Calculated properties

Compound & Symmetry & Functional & Maximum site-projected spin moment [μB] \\
\hline
MoO$_{5}$P & P4/n & DFT (PBEsol) & 0.816 \\
Na$_2$Cu$_2$TeO$_6$ & C2/m & DFT (r2SCAN) & 0.650 \\